Relaxed structures from a DFT study of these cases:
- P on Ge's site with added H near the interface of pseudomorphic Si0.5Ge0.5 on Si(001)
- P on Ge's site near the interface of pseudomorphic Si0.5Ge0.5 on Si(001)

They can include metastable forms and reference structures, such as a clean host or a free molecule. Learned potentials proposed many of the starting structures, and made any amorphous part.

A periodic cell (Ge59PSi180, charge +1), relaxed in HSE06:
240
Lattice="12.174 0 0 0 12.174 0 0 0 33.1968" pbc="T T T"
Ge 7.907 0.596 0.693
Si 11.59 1.818 0.676
Si 3.043 3.02 0.735
Si 6.67 4.268 0.673
Ge 10.342 5.473 0.667
Ge 1.832 6.67 0.718
Si 5.462 7.969 0.69
Ge 9.113 9.165 0.704
Ge 0.628 10.309 0.702
Si 4.267 11.573 0.73
Ge 0.024 0.021 2.113
Si 3.65 1.206 2.116
Ge 7.246 2.454 2.109
Ge 10.995 3.629 2.099
Si 2.412 4.815 2.113
Ge 6.073 6.114 2.054
Ge 9.786 7.32 2.131
Si 1.229 8.496 2.129
Si 4.893 9.766 2.099
Si 8.474 10.963 2.131
Si 1.861 0.612 3.518
Si 5.441 1.791 3.52
Ge 9.124 3.044 3.521
Si 0.625 4.258 3.521
Ge 4.227 5.476 3.5
Ge 7.898 6.736 3.529
Si 11.637 7.88 3.52
Ge 3.058 9.151 3.514
Si 6.677 10.366 3.517
Ge 10.315 11.558 3.509
Si 6.073 0 4.905
Ge 1.222 2.428 4.943
Ge 4.859 3.619 4.944
Si 0.025 6.065 4.887
Si 3.65 7.306 4.905
Si 7.286 8.57 4.902
Ge 10.992 9.702 4.909
Si 2.463 11.004 4.912
Ge 9.72 1.214 4.992
Ge 8.494 4.875 4.964
Si 7.844 0.618 6.328
Ge 10.393 5.48 6.345
Ge 1.843 6.662 6.312
Ge 5.478 7.902 6.297
Ge 9.123 9.097 6.331
Ge 0.641 10.417 6.344
Si 4.258 11.602 6.284
Si 11.573 1.814 6.374
Si 3.034 3.057 6.365
Si 6.684 4.22 6.354
Si 7.252 2.413 7.712
Si 10.992 3.627 7.72
Si 2.47 4.854 7.743
Ge 1.198 8.516 7.748
Ge 4.85 9.78 7.699
Ge 8.551 10.999 7.732
Si 0.006 0.043 7.789
Ge 3.646 1.222 7.754
Ge 6.091 6.047 7.763
Si 9.719 7.278 7.761
Si 5.481 1.865 9.147
Ge 9.126 3.013 9.064
Ge 0.632 4.242 9.148
Si 7.934 6.691 9.137
Ge 6.699 10.368 9.15
Si 1.804 0.628 9.175
Si 4.246 5.446 9.152
Ge 11.515 7.896 9.197
Ge 3.032 9.159 9.18
Si 10.389 11.556 9.152
Si 4.831 3.642 10.53
Ge 8.512 4.845 10.525
Si 2.403 11.008 10.538
Ge 6.106 0.061 10.574
Ge 9.722 1.197 10.559
Si 1.268 2.442 10.585
Si 0.051 6.062 10.575
Ge 3.663 7.269 10.578
Ge 7.311 8.495 10.567
Si 10.912 9.756 10.559
Ge 0.579 10.392 11.931
Si 7.935 0.601 12.011
Ge 11.595 1.824 11.993
Si 3.061 3.054 11.962
Ge 6.656 4.219 11.957
Ge 10.375 5.475 11.967
Si 1.824 6.658 11.969
Si 5.488 7.884 11.97
Si 9.127 9.167 11.956
Ge 4.217 11.608 11.953
Si 2.408 4.85 13.347
Ge 1.212 8.508 13.342
Ge 4.887 9.729 13.341
Si 3.672 1.27 13.355
Si 7.361 2.424 13.359
P 10.962 3.658 13.41
Ge 6.033 6.071 13.413
Ge 9.684 7.332 13.392
Si 8.567 10.964 13.361
Si 12.166 12.168 13.419
Si 9.149 3.078 14.749
Si 0.591 4.261 14.733
Ge 1.855 0.618 14.751
Ge 5.511 1.841 14.784
Si 4.184 5.445 14.801
Si 7.883 6.664 14.797
Ge 11.541 7.96 14.809
Ge 3.064 9.079 14.795
Ge 6.735 10.378 14.772
Si 10.358 11.551 14.764
Si 6.089 0.005 16.198
Ge 9.746 1.224 16.151
Ge 1.202 2.459 16.183
Si 4.864 3.674 16.176
Si 8.533 4.873 16.154
Ge 12.16 6.066 16.183
Si 3.649 7.249 16.198
Ge 7.31 8.498 16.201
Si 10.942 9.79 16.203
Ge 2.448 10.947 16.212
Si 6.701 4.262 17.524
Si 7.893 0.617 17.557
Si 11.556 1.831 17.59
Si 3.07 3.065 17.562
Si 10.316 5.46 17.572
Si 1.842 6.682 17.574
Si 5.45 7.89 17.57
Si 9.152 9.144 17.578
Si 0.582 10.354 17.578
Si 4.294 11.572 17.581
Si 12.169 0.004 18.939
Si 3.653 1.225 18.92
Si 7.297 2.446 18.911
Si 10.941 3.652 18.94
Si 2.444 4.867 18.939
Si 6.098 6.077 18.916
Si 9.745 7.306 18.924
Si 1.207 8.516 18.917
Si 4.868 9.73 18.926
Si 8.52 10.968 18.922
Si 1.828 0.613 20.284
Si 5.476 1.837 20.281
Si 9.115 3.043 20.29
Si 0.607 4.259 20.286
Si 4.274 5.474 20.287
Si 7.915 6.699 20.28
Si 11.568 7.904 20.289
Si 3.036 9.131 20.278
Si 6.696 10.345 20.281
Si 10.339 11.571 20.291
Si 6.083 0.002 21.635
Si 1.214 2.434 21.645
Si 8.519 4.874 21.645
Si 0.004 6.083 21.65
Si 3.656 7.306 21.637
Si 7.307 8.523 21.643
Si 10.953 9.737 21.64
Si 2.431 10.957 21.64
Si 9.729 1.22 21.65
Si 4.872 3.653 21.652
Si 7.905 0.606 23.004
Si 11.561 1.827 23.004
Si 3.041 3.045 23.003
Si 6.697 4.264 23.008
Si 10.348 5.477 23.005
Si 1.832 6.696 23.002
Si 5.479 7.916 23
Si 9.131 9.128 23.004
Si 0.604 10.349 23
Si 4.259 11.567 22.997
Si 12.169 0 24.362
Si 3.65 1.218 24.358
Si 7.304 2.434 24.364
Si 10.955 3.653 24.365
Si 2.435 4.871 24.363
Si 6.086 6.09 24.363
Si 9.74 7.303 24.364
Si 1.216 8.523 24.358
Si 4.869 9.741 24.357
Si 8.519 10.955 24.362
Si 1.823 0.612 25.717
Si 5.476 1.826 25.718
Si 9.13 3.041 25.724
Si 0.608 4.266 25.722
Si 4.261 5.478 25.721
Si 7.914 6.694 25.723
Si 11.565 7.915 25.722
Si 3.042 9.133 25.715
Si 6.693 10.345 25.72
Si 10.344 11.566 25.722
Si 6.085 -0.001 27.076
Si 9.739 1.216 27.085
Si 1.218 2.44 27.079
Si 4.871 3.65 27.08
Si 8.521 4.866 27.083
Si 12.173 6.09 27.084
Si 3.648 7.305 27.075
Si 7.302 8.52 27.08
Si 10.954 9.741 27.082
Si 2.434 10.96 27.073
Si 7.907 0.607 28.439
Si 11.569 1.828 28.44
Si 3.045 3.047 28.438
Si 6.695 4.255 28.443
Si 10.346 5.477 28.442
Si 1.826 6.701 28.441
Si 5.473 7.906 28.432
Si 9.125 9.132 28.441
Si 0.611 10.354 28.433
Si 4.258 11.566 28.434
Si 0.013 0.004 29.798
Si 3.65 1.218 29.796
Si 7.298 2.427 29.806
Si 10.96 3.651 29.801
Si 2.44 4.875 29.798
Si 6.078 6.081 29.796
Si 9.729 7.302 29.798
Si 1.218 8.533 29.796
Si 4.867 9.734 29.784
Si 8.518 10.961 29.801
Si 11.56 7.919 31.143
Si 6.682 10.348 31.15
Si 10.356 11.573 31.146
Si 1.838 0.606 31.169
Si 5.464 1.828 31.166
Si 9.131 3.036 31.155
Si 0.62 4.254 31.155
Si 4.259 5.479 31.17
Si 7.897 6.695 31.156
Si 3.049 9.134 31.155
Si 9.768 1.22 32.517
Si 1.238 2.434 32.531
Si 4.844 3.647 32.538
Si 8.483 4.854 32.501
Si 0.006 6.092 32.483
Si 3.668 7.32 32.52
Si 7.276 8.523 32.51
Si 10.955 9.747 32.495
Si 2.475 10.958 32.528
Si 6.054 12.163 32.513

A periodic cell (Ge59PSi180, charge -1), relaxed in HSE06:
240
Lattice="12.174 0 0 0 12.174 0 0 0 33.1968" pbc="T T T"
Ge 7.909 0.592 0.689
Si 11.592 1.813 0.672
Si 3.045 3.015 0.731
Si 6.672 4.263 0.669
Ge 10.344 5.468 0.664
Ge 1.833 6.665 0.716
Si 5.464 7.966 0.687
Ge 9.117 9.161 0.699
Ge 0.63 10.305 0.698
Si 4.269 11.569 0.726
Ge 0.028 0.016 2.11
Si 3.652 1.201 2.112
Ge 7.247 2.449 2.106
Ge 10.997 3.623 2.096
Si 2.413 4.809 2.11
Ge 6.074 6.109 2.05
Ge 9.788 7.315 2.129
Si 1.23 8.492 2.127
Si 4.895 9.761 2.096
Si 8.478 10.957 2.127
Si 1.865 0.608 3.516
Si 5.444 1.786 3.515
Ge 9.126 3.04 3.519
Si 0.627 4.253 3.517
Ge 4.229 5.471 3.497
Ge 7.899 6.732 3.527
Si 11.639 7.876 3.518
Ge 3.06 9.148 3.511
Si 6.683 10.361 3.511
Ge 10.319 11.554 3.506
Ge 1.223 2.423 4.941
Ge 4.862 3.613 4.941
Si 0.026 6.06 4.882
Si 3.651 7.301 4.901
Si 7.288 8.566 4.9
Ge 10.996 9.697 4.906
Si 2.467 10.999 4.91
Si 6.079 12.168 4.897
Ge 9.723 1.208 4.989
Ge 8.496 4.872 4.963
Si 7.847 0.613 6.323
Ge 10.396 5.478 6.345
Ge 1.845 6.657 6.307
Ge 5.479 7.899 6.293
Ge 9.127 9.093 6.33
Ge 0.645 10.414 6.342
Si 4.268 11.598 6.276
Si 11.576 1.811 6.374
Si 3.036 3.052 6.362
Si 6.686 4.215 6.352
Ge 3.653 1.215 7.745
Si 7.255 2.407 7.707
Si 10.994 3.623 7.718
Si 2.471 4.848 7.74
Ge 1.2 8.509 7.746
Ge 4.853 9.777 7.697
Ge 8.556 10.998 7.731
Si 0.011 0.04 7.788
Ge 6.091 6.043 7.759
Si 9.72 7.275 7.761
Si 5.485 1.863 9.141
Ge 9.128 3.008 9.06
Ge 0.634 4.237 9.145
Si 4.247 5.441 9.147
Si 7.934 6.688 9.134
Ge 6.703 10.366 9.15
Si 1.814 0.626 9.169
Ge 11.517 7.89 9.199
Ge 3.035 9.156 9.178
Si 10.395 11.555 9.153
Si 4.832 3.637 10.524
Ge 8.51 4.841 10.52
Si 2.406 11.005 10.534
Ge 6.11 0.062 10.572
Ge 9.73 1.196 10.559
Si 1.277 2.436 10.574
Si 0.05 6.054 10.574
Ge 3.663 7.263 10.575
Ge 7.312 8.491 10.567
Si 10.915 9.752 10.557
Ge 0.581 10.391 11.93
Si 7.94 0.6 12.011
Ge 11.609 1.827 11.987
Si 3.063 3.053 11.956
Ge 6.658 4.212 11.954
Ge 10.371 5.468 11.965
Si 1.825 6.651 11.966
Si 5.488 7.878 11.97
Si 9.131 9.163 11.955
Ge 4.219 11.607 11.951
Si 3.676 1.271 13.35
Si 2.403 4.842 13.344
Ge 1.214 8.502 13.337
Ge 4.889 9.726 13.337
Si 7.369 2.422 13.359
P 10.959 3.651 13.411
Ge 6.03 6.062 13.411
Ge 9.683 7.325 13.389
Si 8.571 10.962 13.357
Si 12.169 12.169 13.414
Ge 1.86 0.616 14.745
Si 0.589 4.254 14.731
Ge 5.517 1.841 14.78
Si 9.149 3.083 14.752
Si 4.179 5.437 14.797
Si 7.882 6.657 14.794
Ge 11.541 7.957 14.806
Ge 3.067 9.073 14.793
Ge 6.739 10.377 14.768
Si 10.363 11.55 14.758
Ge 9.749 1.223 16.146
Si 6.091 0.003 16.195
Ge 1.206 2.456 16.181
Si 4.864 3.67 16.175
Si 8.527 4.869 16.157
Ge 12.156 6.059 16.179
Si 3.648 7.241 16.195
Ge 7.31 8.492 16.198
Si 10.942 9.788 16.199
Ge 2.449 10.944 16.208
Si 6.698 4.261 17.526
Si 7.895 0.616 17.553
Si 11.559 1.827 17.586
Si 3.073 3.061 17.562
Si 10.313 5.457 17.57
Si 1.84 6.675 17.569
Si 5.448 7.886 17.568
Si 9.153 9.14 17.574
Si 0.583 10.351 17.576
Si 4.296 11.569 17.578
Si 12.17 0.001 18.936
Si 3.656 1.221 18.918
Si 7.298 2.442 18.907
Si 10.942 3.647 18.934
Si 2.444 4.862 18.935
Si 6.093 6.073 18.915
Si 9.744 7.302 18.921
Si 1.206 8.511 18.912
Si 4.868 9.725 18.921
Si 8.521 10.965 18.917
Si 1.83 0.61 20.281
Si 5.479 1.833 20.278
Si 9.117 3.039 20.286
Si 0.607 4.256 20.282
Si 4.271 5.472 20.287
Si 7.914 6.696 20.276
Si 11.568 7.9 20.285
Si 3.036 9.126 20.273
Si 6.697 10.342 20.275
Si 10.341 11.567 20.288
Si 9.731 1.215 21.647
Si 1.215 2.43 21.642
Si 4.871 3.649 21.648
Si 8.52 4.87 21.64
Si 0.003 6.079 21.646
Si 3.653 7.303 21.637
Si 7.306 8.519 21.639
Si 10.954 9.732 21.637
Si 2.432 10.952 21.637
Si 6.085 12.172 21.631
Si 7.906 0.602 23.001
Si 11.562 1.823 23
Si 3.041 3.041 23
Si 6.697 4.26 23.003
Si 10.347 5.473 23.001
Si 1.83 6.692 23
Si 5.478 7.913 22.997
Si 9.131 9.124 23
Si 0.606 10.345 22.996
Si 4.26 11.562 22.993
Si 3.65 1.213 24.354
Si 7.304 2.43 24.359
Si 10.955 3.648 24.361
Si 2.435 4.866 24.359
Si 6.086 6.086 24.359
Si 9.739 7.299 24.36
Si 1.215 8.519 24.356
Si 4.869 9.737 24.354
Si 8.519 10.95 24.358
Si 12.17 12.17 24.358
Si 1.825 0.608 25.714
Si 5.477 1.821 25.714
Si 9.131 3.036 25.72
Si 0.608 4.262 25.718
Si 4.262 5.473 25.717
Si 7.914 6.69 25.72
Si 11.565 7.911 25.719
Si 3.043 9.128 25.712
Si 6.694 10.341 25.716
Si 10.345 11.561 25.719
Si 9.74 1.211 27.081
Si 1.219 2.435 27.075
Si 4.871 3.646 27.076
Si 8.521 4.861 27.079
Si -0.001 6.086 27.08
Si 3.649 7.3 27.071
Si 7.303 8.515 27.077
Si 10.954 9.736 27.079
Si 2.435 10.955 27.07
Si 6.085 12.168 27.073
Si 7.909 0.603 28.434
Si 11.57 1.823 28.435
Si 3.046 3.042 28.435
Si 6.696 4.25 28.439
Si 10.347 5.472 28.437
Si 1.827 6.697 28.437
Si 5.475 7.902 28.429
Si 9.126 9.127 28.438
Si 0.612 10.35 28.43
Si 4.259 11.562 28.431
Si 0.013 0 29.795
Si 3.651 1.213 29.792
Si 7.299 2.422 29.802
Si 10.96 3.646 29.797
Si 2.44 4.87 29.795
Si 6.079 6.076 29.793
Si 9.73 7.297 29.794
Si 1.219 8.528 29.792
Si 4.868 9.729 29.781
Si 8.518 10.956 29.797
Si 11.562 7.914 31.139
Si 6.684 10.344 31.146
Si 10.357 11.569 31.142
Si 1.839 0.602 31.166
Si 5.466 1.823 31.162
Si 9.132 3.031 31.152
Si 0.621 4.25 31.152
Si 4.261 5.474 31.168
Si 7.898 6.691 31.153
Si 3.051 9.13 31.152
Si 9.77 1.215 32.513
Si 1.239 2.43 32.527
Si 4.846 3.641 32.534
Si 8.484 4.849 32.498
Si 0.007 6.087 32.479
Si 3.67 7.315 32.517
Si 7.277 8.519 32.506
Si 10.957 9.741 32.489
Si 2.477 10.953 32.524
Si 6.055 12.158 32.509

A periodic cell (Ge59HPSi180), relaxed in r2SCAN:
241
Lattice="12.174 0 0 0 12.174 0 0 0 33.1968" pbc="T T T"
Ge 7.908 0.592 0.703
Si 11.589 1.814 0.688
Si 3.042 3.018 0.744
Si 6.673 4.263 0.684
Ge 10.344 5.469 0.679
Ge 1.832 6.668 0.728
Si 5.463 7.961 0.701
Ge 9.115 9.159 0.714
Ge 0.627 10.307 0.712
Si 4.266 11.568 0.738
Ge 0.024 0.016 2.122
Si 3.65 1.202 2.124
Ge 7.249 2.449 2.118
Ge 10.995 3.625 2.109
Si 2.412 4.813 2.123
Ge 6.073 6.106 2.066
Ge 9.784 7.314 2.14
Si 1.227 8.493 2.136
Si 4.89 9.758 2.109
Si 8.477 10.958 2.138
Si 1.86 0.605 3.527
Si 5.444 1.788 3.525
Ge 9.126 3.037 3.529
Si 0.624 4.252 3.53
Ge 4.227 5.471 3.51
Ge 7.898 6.725 3.535
Si 11.633 7.875 3.529
Ge 3.056 9.143 3.521
Si 6.679 10.357 3.522
Ge 10.318 11.549 3.516
Ge 4.86 3.613 4.949
Si 0.022 6.059 4.897
Si 3.647 7.3 4.912
Si 7.286 8.557 4.907
Ge 10.99 9.695 4.917
Si 2.461 10.993 4.919
Si 6.074 12.168 4.908
Ge 9.724 1.205 4.994
Ge 1.221 2.421 4.95
Ge 8.496 4.867 4.969
Si 7.851 0.605 6.327
Ge 1.841 6.655 6.32
Ge 5.475 7.897 6.298
Ge 9.123 9.081 6.333
Si 4.259 11.596 6.288
Si 11.573 1.806 6.379
Si 3.034 3.049 6.37
Si 6.685 4.214 6.355
Ge 10.392 5.471 6.353
Ge 0.64 10.403 6.35
Si 7.26 2.401 7.709
Si 10.989 3.617 7.727
Si 2.467 4.845 7.749
Ge 4.854 9.775 7.699
Ge 8.548 10.981 7.728
Si 0.005 0.031 7.791
Ge 3.644 1.213 7.758
Ge 6.086 6.043 7.758
Si 9.722 7.269 7.768
Ge 1.199 8.506 7.756
Si 5.487 1.853 9.139
Ge 9.121 3.007 9.069
Si 7.926 6.681 9.132
Si 10.383 11.532 9.144
Si 1.803 0.619 9.182
Ge 0.628 4.234 9.152
Si 4.247 5.445 9.151
Ge 11.521 7.875 9.207
Ge 3.039 9.157 9.174
Ge 6.7 10.357 9.152
Ge 9.71 1.171 10.539
Si 4.838 3.63 10.519
Ge 8.511 4.847 10.522
Si 2.402 10.993 10.542
Ge 6.098 0.049 10.572
Si 1.258 2.433 10.591
Si 0.055 6.043 10.59
Ge 3.662 7.274 10.569
Ge 7.318 8.487 10.567
Si 10.92 9.741 10.563
Ge 6.657 4.215 11.948
Ge 0.586 10.365 11.942
Si 7.926 0.592 12.004
Ge 11.574 1.773 11.974
Si 3.08 3.028 11.95
Ge 10.371 5.447 11.972
Si 1.849 6.637 11.971
Si 5.492 7.878 11.962
Si 9.134 9.151 11.961
Ge 4.214 11.593 11.957
Si 2.505 4.836 13.324
Ge 4.889 9.716 13.339
Si 3.651 1.246 13.358
Si 7.334 2.412 13.354
P 10.892 3.579 13.357
Ge 6.063 6.076 13.405
Ge 9.714 7.321 13.397
Ge 1.216 8.479 13.351
Si 8.566 10.958 13.357
Si 0 12.149 13.417
H 0.013 5.757 13.559
Si 0.492 4.574 14.496
Si 9.122 3.05 14.737
Ge 1.82 0.677 14.769
Ge 5.488 1.837 14.775
Si 4.231 5.445 14.798
Si 7.904 6.671 14.787
Ge 11.548 7.971 14.839
Ge 3.059 9.093 14.793
Ge 6.733 10.377 14.766
Si 10.351 11.565 14.76
Ge 1.13 2.637 16.053
Si 8.545 4.87 16.141
Si 6.086 0.007 16.188
Ge 9.749 1.23 16.156
Si 4.862 3.668 16.181
Si 3.651 7.255 16.188
Ge 7.315 8.499 16.193
Si 10.939 9.812 16.198
Ge 2.436 10.978 16.189
Ge 0.003 6.106 16.254
Si 7.893 0.618 17.549
Si 11.592 1.859 17.545
Si 3.016 3.069 17.509
Si 6.708 4.261 17.514
Si 10.318 5.465 17.581
Si 1.861 6.705 17.604
Si 5.452 7.897 17.559
Si 9.152 9.152 17.571
Si 0.585 10.373 17.57
Si 4.282 11.583 17.567
Si 12.167 0.031 18.916
Si 3.64 1.251 18.89
Si 7.3 2.448 18.906
Si 10.944 3.645 18.928
Si 2.453 4.863 18.929
Si 6.1 6.08 18.906
Si 9.739 7.312 18.922
Si 1.217 8.543 18.922
Si 4.866 9.741 18.914
Si 8.517 10.972 18.918
Si 1.828 0.626 20.269
Si 5.467 1.845 20.263
Si 9.12 3.045 20.283
Si 0.608 4.267 20.273
Si 4.277 5.476 20.28
Si 7.911 6.708 20.278
Si 11.569 7.914 20.279
Si 3.041 9.15 20.282
Si 6.691 10.353 20.275
Si 10.345 11.582 20.277
Si 6.078 0.013 21.626
Si 9.73 1.223 21.646
Si 1.215 2.443 21.637
Si 4.875 3.658 21.647
Si 8.52 4.878 21.638
Si 0.004 6.09 21.64
Si 3.657 7.312 21.63
Si 7.302 8.53 21.641
Si 10.953 9.747 21.632
Si 2.433 10.976 21.638
Si 7.903 0.611 22.998
Si 11.563 1.833 22.998
Si 3.042 3.051 22.999
Si 6.699 4.268 23.005
Si 10.349 5.483 22.998
Si 1.832 6.702 22.996
Si 5.476 7.921 22.999
Si 9.131 9.135 22.998
Si 0.605 10.357 22.994
Si 4.259 11.578 22.997
Si 12.169 0.006 24.36
Si 3.65 1.227 24.36
Si 7.305 2.438 24.363
Si 10.956 3.658 24.361
Si 2.436 4.876 24.36
Si 6.086 6.094 24.362
Si 9.739 7.308 24.36
Si 1.216 8.529 24.354
Si 4.867 9.748 24.356
Si 8.517 10.96 24.359
Si 1.823 0.616 25.718
Si 5.477 1.831 25.721
Si 9.132 3.044 25.723
Si 0.608 4.269 25.721
Si 4.261 5.481 25.722
Si 7.914 6.697 25.722
Si 11.566 7.919 25.72
Si 3.041 9.137 25.716
Si 6.692 10.349 25.72
Si 10.343 11.569 25.721
Si 6.085 0.002 27.079
Si 9.739 1.219 27.087
Si 1.218 2.443 27.081
Si 4.871 3.654 27.083
Si 8.521 4.869 27.084
Si 12.172 6.094 27.084
Si 3.648 7.308 27.077
Si 7.302 8.522 27.082
Si 10.953 9.743 27.083
Si 2.433 10.963 27.076
Si 7.908 0.608 28.443
Si 11.569 1.829 28.444
Si 3.045 3.047 28.443
Si 6.696 4.257 28.447
Si 10.347 5.478 28.445
Si 1.826 6.702 28.445
Si 5.474 7.908 28.437
Si 9.126 9.133 28.445
Si 0.61 10.354 28.438
Si 4.258 11.567 28.439
Si 0.011 0.004 29.805
Si 3.65 1.218 29.802
Si 7.298 2.428 29.812
Si 10.959 3.651 29.807
Si 2.439 4.875 29.804
Si 6.079 6.082 29.803
Si 9.729 7.303 29.804
Si 1.217 8.532 29.802
Si 4.867 9.735 29.792
Si 8.518 10.96 29.807
Si 1.837 0.604 31.177
Si 5.465 1.825 31.174
Si 9.131 3.035 31.164
Si 0.62 4.253 31.164
Si 4.259 5.477 31.178
Si 7.899 6.694 31.165
Si 11.56 7.917 31.153
Si 3.049 9.132 31.163
Si 6.684 10.347 31.159
Si 10.355 11.571 31.156
Si 9.766 1.218 32.527
Si 1.236 2.432 32.54
Si 4.846 3.645 32.547
Si 8.486 4.853 32.513
Si 0.006 6.089 32.495
Si 3.667 7.316 32.53
Si 7.277 8.521 32.521
Si 10.955 9.744 32.507
Si 2.472 10.955 32.537
Si 6.056 12.161 32.523
